With RPBE, we obtain for Nb incorporated on the Mo sublattice (Nb_Mo) in tetragonal ReMoO6 (P4mm, No. 99) (substitution level 1/4) a density of states within about 0.4 eV of the Fermi level of 0.155 states/eV per atom.
Calculations on a (10-10) slab of hexagonal HfN (hafnium(III) nitride) (P63/mmc, No. 194) (thickness t = 5.4 Å) with PBEsol yield a surface energy of 2.30 J/m2.
With optB88-vdW, we obtain for Zn incorporated on the Ga sublattice (Zn_Ga) (site 1 of 2) in trigonal ordered In0.5Ga0.5Se (P3m1, No. 156) (substitution level 1/8) (remark: doubtful: it includes the strain energy of another functional's geometry) a substitution energy of 0.55 eV.
With PBEsol, we obtain for a neutral P-site vacancy (V_P) (site 6 of 6) in trigonal ordered Ga0.5Al0.5P (P3m1, No. 156) (36-atom supercell, referenced to the pure elements) a defect formation energy of 3.40 eV.